DFT results

intermetallic Hf3TaTi6Ir2 (R3m) by r²SCAN+rVV10 (remark: doubtful: it includes the strain energy of another functional's geometry) -> formation energy referenced to the R-3m phases of Ta2Ti3Ir and Hf2Ti3Ir 0.623 meV per atom